LDA run on NbTaC (P3m1, #156), (112̄0) slab, thickness t = 6.3 Å finished: theoretical band gap = 0.00 eV
PBE run on SnSiGe2 (Pm), Co substituting for Si (site 1 of 3), 1 in 6 finished: DOS within ~0.4 eV of E_F = 0.253 states/eV per atom
LDA run on SrPbHfTiO6 (I-4) finished: one-third of the trace of the high-frequency dielectric tensor = 6.352
vdW-DF-C09 run on FeSe (P4/nmm, #129), 2D form, 2-layer-thick film (remark: doubtful) finished: DOS within ~0.2 eV of E_F = 0.724 states/eV per atom
PBE run on Pb₂ZrTiO₆ (Amm2, #38), (010) slab, thickness t = 16.1 Å finished: γ_surf = 0.62 J m⁻²
rVV10 run on B2 ScRh (Pm-3m), (110) surface, 9.0 Å film finished: γ_surf = 1.77 J m⁻²
optB88-vdW run on GaNbO₄ (C2/m, #12), (001) slab, thickness t = 12.6 Å finished: E_vac − E_CBM = 3.91 eV
r²SCAN run on InAlP₂ (P3m1, #156), (112̄0) slab, thickness t = 6.0 Å finished: ionization potential = 5.80 eV
PBEsol run on zincblende NbN, (110) slab, thickness t = 11.8 Å (remark: doubtful: it includes the strain energy of another functional's geometry) finished: γ_surf = 0.88 J m⁻²
r2SCAN+rVV10 run on GaAlN₂, (112̄0) surface slab, approximately 8 Å thick, with In on the outermost Ga sites finished: theoretical min. direct gap = 1.648 eV
PBE run on HfZr₂TiSi₄ (Pm, #6), Nb(Zr) (site 4 of 4), dopant: Nb, 12.5% finished: DOS within ~0.4 eV of E_F = 0.357 states/eV per atom
r2SCAN+SOC run on In (Im-3m), (111) surface, 5.5 Å film finished: γ_surf = 0.33 J m⁻²; vs observed: In (I4/mmm): mean surface energy 0.63 J/m² (generally measured just below the melting point)
r²SCAN run on Sc2YInO6 (R3), neutral Sc interstitial, 40-atom cell, from the pure elements (remark: doubtful: it includes the strain energy of another functional's geometry) finished: formation enthalpy = 1.81 eV
PET-OMat-S (machine-learned potential) run on TiMoNH (R3m, #160) finished: ΔH_f = -0.74 eV atom⁻¹
r²SCAN run on In2GaTe3 (P-3m1), neutral N interstitial, 24-atom cell finished: DOS within ~0.4 eV of E_F = 0.378 states/eV per atom
HSE06+D3(BJ) run on InGa₂As₂Sb (P3m1, #156), (112̄0) slab, thickness t = 6.4 Å finished: E_vac − E_CBM = 4.42 eV
LDA run on RbC₈ (P6/mmm, #191), (101̄0) slab, thickness t = 12.8 Å finished: ⟨d_NN⟩ = 1.592 angstrom, vertical distance between the film's topmost and bottommost nuclei = 13.55 angstrom, minimum interatomic distance = 1.418 angstrom
PET-OMat-S (machine-learned potential) run on PdPt₅ZnAl (I2₁2₁2₁, #24) finished: ΔH_f = -0.51 eV atom⁻¹
r²SCAN run on Ta₂O₅ (Cmmm, #65), (110) slab, thickness t = 11.1 Å finished: ionization potential = 6.81 eV
SevenNet-l3i5 (machine-learned potential) run on Nb2W2Mo (C2/m) finished: ΔH_f = -0.11 eV atom⁻¹
PBE run on Ge₂As₂O (Cmc2₁, #36) (remark: doubtful) finished: one-third of the trace of the high-frequency dielectric tensor = 12.15, n_∞ (orientational average) = 3.486
LDA run on La2YScO6 (Cm), (010) surface, 7.5 Å film finished: ⟨d_NN⟩ = 2.101 angstrom, vertical distance between the film's topmost and bottommost nuclei = 6.296 angstrom, minimum interatomic distance = 1.938 angstrom
r²SCAN run on Ti2TaVSi4 (Pmm2), neutral Ta vacancy, 32-atom cell finished: DOS within ~0.4 eV of E_F = 0.539 states/eV per atom
PBE run on CdSnMoO₆ (P312, #149) finished: ΔH_f = -1.58 eV atom⁻¹
PBEsol run on Be2CdZnTeSe3 (Cm) finished: average volume per atom = 22.0 A^3/atom
PBE run on rutile-type IrO₂ (remark: doubtful: it includes the strain energy of another functional's geometry) finished: ΔH_f = -0.80 eV atom⁻¹; vs observed: formation enthalpy -242 kJ/mol (tetragonal)
PBE run on Al₂PO₅ (P1̄, #2) (remark: doubtful: it includes the strain energy of another functional's geometry) finished: ΔH_f = -2.38 eV atom⁻¹
PBEsol run on Pd₂GeSi (P2₁/m, #11) finished: ΔH_f = -0.56 eV atom⁻¹
LDA run on α-Al₂O₃, neutral Va(Al), 40-atom supercell, O-rich conditions (remark: doubtful: it includes the strain energy of another functional's geometry) finished: formation enthalpy = 3.97 eV
HSE06 run on Sb2Te3 (R-3m), sheet, 2 layers finished: theoretical min. direct gap = 0.619 eV
LDA run on BiSb₃Se₂Te₄ (Cm, #8), 2D form, layer number N = 1 finished: theoretical band gap = 0.69 eV
PBEsol+D3(BJ) run on BiSbSe₃ (R3m, #160), 2D form, layer number N = 1 finished: E_vac − E_CBM = 4.79 eV